DFT results

According to DFT (r2SCAN), ZrO$_{2}$:(Sc,Ta) in the polar Pca2₁ phase, on 6.25% and 6.25% of cation sites respectively (zero stress, single Zr$_{28}$Sc$_{2}$Ta$_{2}$O$_{64}$ SQS, homogeneous polarization switching via the tetragonal phase) (remark: not checked against measurements) has a switching barrier E$_{b}$ of 44.2 meV per formula unit, a relative energy of the reversed state (initial state = 0, dopants not redistributed) of -0.7 meV per formula unit and a ferroelectric polarization P$_{s}$ along c, half of the total reversal 2P_s of 51.8 μC/cm2. According to HSE06 on r2SCAN+rVV10 geometries, HfO$_{2}$:Gd (Pca2₁, 6.25% cation-site substitution, 1.56% of O sites vacant for charge balance) (zero stress, single Hf$_{30}$Gd$_{2}$O$_{63}$ SQS, homogeneous polarization switching via Pbcm, O ions crossing the cation planes) (remark: not checked against measurements) has a switching barrier E$_{b}$ of 187.8 meV per formula unit. According to DFT-LDA, ZrO$_{2}$:Bi (Pca2₁, 18.8% cation-site substitution, 4.69% of O sites vacant for charge balance) (zero pressure, single Zr$_{26}$Bi$_{6}$O$_{61}$ SQS realization, lowest switching path found with all atoms free to move independently, 32 f.u.) (remark: not checked against measurements; a more distorted form of the stress-free polar phase is lower) has a switching barrier E$_{b}$ of 55.6 meV per formula unit. At the r2SCAN+rVV10 level, HfO$_{2}$:Co (Pca2₁, 3.12% cation-site substitution, 1.56% of O sites vacant for charge balance) (zero pressure, single Hf$_{31}$CoO$_{63}$ SQS realization, lowest switching path found with all atoms free to move independently, 32 f.u.) (remark: not checked against measurements) shows a switching barrier E$_{b}$ of 57.2 meV per formula unit. According to HSE06 on r2SCAN+rVV10 geometries, wurtzite Al0.75Sc0.25N with Zr on 12.5% of the cation sites and compensating vacancies on 4.17% of the cation sites (stress-free, one quasi-random Al28Sc12Zr6N48 cell, uniform polarization reversal through the layered hexagonal structure) (remark: not checked against measurements) has a switching barrier E$_{b}$ of 74.2 meV per formula unit. At the DFT (PBEsol) level, HfO$_{2}$:Sr (Pca2₁, 3.12% cation-site substitution, 1.56% of O sites vacant for charge balance) (film orientation (111), +1% biaxial strain, single quasi-random Hf$_{31}$SrO$_{63}$ supercell, lowest unconstrained path located for switching 32 formula units) (remark: not checked against measurements) shows a switching barrier E$_{b}$ of 47.3 meV per formula unit. At the DFT (r2SCAN) level, wurtzite AlN in which Mg replaces 8.33% of the cations and O replaces 8.33% of the anions (zero stress, single Al$_{44}$Mg$_{4}$N$_{44}$O$_{4}$ SQS, homogeneous polarization switching via the nonpolar h-BN-like phase) (remark: not checked against measurements) shows a switching barrier E$_{b}$ of 194.2 meV per formula unit and a relative energy of the reversed state (initial state = 0, dopants not redistributed) of 0.7 meV per formula unit. At the DFT (PBEsol) level, polar orthorhombic (Pca21) Hf0.5Zr0.5O2 with Gd on 6.25% of the cation sites and F on 3.12% of the anion sites (stress-free, one quasi-random Hf15Zr15Gd2O62F2 cell, lowest unconstrained path found for polarization reversal in 32 formula units) (remark: not checked against measurements) shows a switching barrier E$_{b}$ of 47.0 meV per formula unit. According to HSE06 on r2SCAN+rVV10 geometries, polar orthorhombic (Pca21) ZrO2 with Sc on 6.25% of the cation sites and Nb on 6.25% of the cation sites (stress-free, one quasi-random Zr28Sc2Nb2O64 cell, lowest unconstrained path found for polarization reversal in 32 formula units) (remark: not checked against measurements; its saddle is one of uniform reversal) has a switching barrier E$_{b}$ of 36.3 meV per formula unit. At the HSE06 on r2SCAN+rVV10 geometries level, wurtzite-type ZnO (ε = -2% (biaxial), (0001) film, collective wurtzite-to-wurtzite inversion via the layered-hexagonal geometry) (remark: not checked against measurements) shows a switching barrier E$_{b}$ of 411.2 meV per formula unit. According to DFT (PBEsol), wz-GaN with a cation-site Sc concentration of 33.3% (Ga$_{32}$Sc$_{16}$N$_{48}$ SQS (one configuration), (0001) film strained biaxially by -3%, homogeneous +P to -P or reverse switching through the layered hexagonal structure) (remark: not checked against measurements) has a switching barrier E$_{b}$ of 484.5 meV per formula unit and a relative energy of the reversed state (initial state = 0, dopants not redistributed) of 0.8 meV per formula unit. According to HSE06 on r2SCAN+rVV10 geometries, HfO$_{2}$:(Sc,Nb) in the polar Pca2₁ phase, on 3.12% and 3.12% of cation sites respectively (zero stress, single Hf$_{30}$ScNbO$_{64}$ SQS, homogeneous polarization switching via the tetragonal phase) (remark: not checked against measurements) has a switching barrier E$_{b}$ of 73.5 meV per formula unit. At the HSE06 on r2SCAN+rVV10 geometries level, wurtzite GaN with La on 16.7% of the cation sites ((0001) film at -1% biaxial strain, one quasi-random Ga40La8N48 cell, uniform polarization reversal through the layered hexagonal structure) (remark: not checked against measurements) shows a switching barrier E$_{b}$ of 458.4 meV per formula unit. According to HSE06 on r2SCAN+rVV10 geometries, ZrO$_{2}$:Gd (Pca2₁, 6.25% cation-site substitution, 1.56% of O sites vacant for charge balance) (+2% biaxially strained (001) film, disorder represented by a single Zr$_{30}$Gd$_{2}$O$_{63}$ SQS, concerted polarization flip along the tetragonal pathway) (remark: not checked against measurements; the tetragonal structure is no minimum here, so the path may pass by others) has a switching barrier E$_{b}$ of 24.1 meV per formula unit. According to HSE06 on r2SCAN+rVV10 geometries, Y,Ti-codoped polar orthorhombic (Pca2_1) HfO$_{2}$ with Y on 6.25% and Ti on 3.12% of the cation sites and compensating vacancies on 1.56% of the O sites (zero pressure, single Hf$_{29}$Y$_{2}$TiO$_{63}$ SQS realization, lowest switching path found with all atoms free to move independently, 32 f.u.) (remark: not checked against measurements) has a switching barrier E$_{b}$ of 34.1 meV per formula unit. According to HSE06 on r2SCAN+rVV10 geometries, Hf$_{0.5}$Zr$_{0.5}$O$_{2}$:(In,Ta) in the polar Pca2₁ phase, on 3.12% and 3.12% of cation sites respectively (zero pressure, single Hf$_{15}$Zr$_{15}$InTaO$_{64}$ SQS realization, lowest switching path found with all atoms free to move independently, 32 f.u.) (remark: not checked against measurements) has a switching barrier E$_{b}$ of 54.4 meV per formula unit.